First-principles data

| Formula | Space group | Method | Magnetic moment [μB per atom] |
|---|---|---|---|
| SrMnPdAs₂ | I-4m2 | r2SCAN meta-GGA | 0.0 |
| TaMnRuGa | F-43m | r2SCAN meta-GGA | 0.0 |
| K₃Li₂TlF₉ | P-3m1 | r2SCAN meta-GGA | 0.1 |
| Hf₃FePd₁₂ | P4/mmm | r2SCAN meta-GGA | 0.0 |
| Fe₃NiAl₄ | P2/m | r2SCAN meta-GGA | 0.0 |
| K₂UOs₃O₁₂ | C2 | r2SCAN meta-GGA | 0.0 |
| PuRh₂Au | P4/mmm | r2SCAN meta-GGA | 1.0 |
| Pb₂PuO₅ | C2/m | r2SCAN meta-GGA | 0.0 |
| trirutile-type Li₂MoF₆ | P4₂/mnm | r2SCAN+U | 0.2 |
| Y2CoAu | Amm2 | r2SCAN meta-GGA | 0.0 |
| Fe₂AgAl₃ | P4/mmm | r2SCAN meta-GGA | 0.0 |
| Mn₁₁Pd₂₁ | P4/mmm | r2SCAN meta-GGA | 0.7 |
| CeNiSi | I4₁md | r2SCAN meta-GGA | 0.2 |
| Li₄PdCrO₆ | C2 | r2SCAN meta-GGA | 0.2 |
| HfTiAs | Pnma | r2SCAN meta-GGA | 0.0 |
| Rb2TlVOF5 | I4mm | r2SCAN+U | 0.1 |
| Pb2HgNpO6 | R3 | r2SCAN meta-GGA | 0.0 |
| Rb₂CuZnF₆ | Pmmm | r2SCAN+U | 0.0 |
| CoNbS₂ | P2₁/c | r2SCAN meta-GGA | 0.0 |
| Rb₂HgU₃Se₈ | P1 | r2SCAN+rVV10 | 0.1 |
| Ti2NbZn | P4/mmm | r2SCAN meta-GGA | 0.0 |
| K₃Ce₃MgSe₈ | R-3m | r2SCAN+rVV10 | 0.1 |
| Rb₂MnI₂Br₄ | I4/mmm | r2SCAN+U+rVV10 | 0.3 |
| LiCa2RuO6 | P21/c | r2SCAN meta-GGA | 0.1 |